Calculated properties

Calculations on adsorbed NF3 on clean InP(110) (intact molecule, surface coverage 0.68 nm^-2) with r2SCAN+rVV10 (remark: at best metastable, as a reacted form is lower in r2SCAN+rVV10) yield a Bader charge on the adsorbate (net, positive for electron loss) of -0.02 e and an adsorption-induced vacuum level shift of -0.12 eV.